Q: What does GGA-PBEsol give for a (10$\bar{1}$0)-oriented Nb$_2$FeGa$_3$ surface (P6$_3$/mmc) (13.1 Å thick layer)?
A: The mean distance to the nearest neighbour is 2.563 Å, the distance between the film's outermost nuclei is 11.95 Å and the shortest distance between two atoms is 2.437 Å.

Task: estimate the GGA-PBEsol result for Fe2Ir3Zn (P4/mmm).
Answer: bulk modulus 261 GPa